Compound & System & Functional & Remark & Result \\
\hline
SiI$_{4}$ on fluorinated alpha-Al$_{2}$O$_{3}$(0001) with 15.3 bridge-bonded F per nm² & intact molecule, surface coverage 0.73 nm^-2 & r²SCAN+rVV10 & - & deformation energy of the surface 0.00 eV; deformation energy of the adsorbate 0.00 eV; interaction energy of the deformed adsorbate and surface -0.43 eV; nonlocal dispersion term of the adsorption energy -0.37 eV; zero-point energy change on adsorption 0.01 eV; highest harmonic wavenumber of the adsorbate 405 cm-1 \\
AlHMe2 adsorbed on α-cristobalite SiO2(101) with 2.4 OSiMe3 and 2.4 OH per nm² & intact molecule, surface coverage 0.61 nm^-2 & r²SCAN+rVV10 & distant slab atoms move, so it may depend on the cell's size; one of several forms of this termination & deformation energy of the surface 0.32 eV; deformation energy of the adsorbate 0.23 eV; interaction energy of the deformed adsorbate and surface -1.70 eV; nonlocal dispersion term of the adsorption energy -0.40 eV \\
N2 adsorbed on β-Si3N4(0001) with 6.0 OH and 6.0 NH per nm² & coverage 0.67 per nm², intact & r²SCAN+rVV10 & the surface is metastable, as it has a lower form & deformation energy of the surface 0.00 eV; deformation energy of the adsorbate 0.00 eV; interaction energy of the deformed adsorbate and surface -0.16 eV; nonlocal dispersion term of the adsorption energy -0.10 eV; zero-point energy change on adsorption 0.02 eV; highest harmonic wavenumber of the adsorbate 2428 cm-1 \\
SiH2(NHtBu)2 adsorbed on a free sheet of graphene & coverage 0.77 per nm², intact & r²SCAN+rVV10 & - & deformation energy of the surface 0.00 eV; deformation energy of the adsorbate 0.07 eV; interaction energy of the deformed adsorbate and surface -0.70 eV; nonlocal dispersion term of the adsorption energy -0.50 eV \\